Calculated properties

Calculations on aluminum nitride (AlN) in P63mc, hexagonal (wurtzite, (10-11)[-12-10] shear, all other stress components relaxed) with r2SCAN yield a strain normal to the shear plane at 1.4% shear strain of 0.0 %, a strain normal to the shear plane at 3.5% shear strain of 0.0 %, a strain normal to the shear plane at 7% shear strain of 0.2 %, a strain normal to the shear plane at 10.5% shear strain of 0.3 %, a strain normal to the shear plane at 14% shear strain of 0.5 % and a strain normal to the shear plane at 17.5% shear strain of 0.7 %.

With r2SCAN, we obtain for an ordered alloy with carbon at a site fraction x = 1/8 on the silicon sublattice of silicon (Si) in Fd-3m, cubic (cell formula Si7C, SG P-43m, charge 0, shear plane (111), shear direction [11-2], other σij = 0) a strain normal to the shear plane at 21% shear strain of 0.1 %, a strain normal to the shear plane at 24.5% shear strain of 0.0 %, a strain normal to the shear plane at 26.5% shear strain of -0.2 %, a strain normal to the shear plane at 28% shear strain of -0.3 % and a strain normal to the shear plane at 31.5% shear strain of -0.5 %.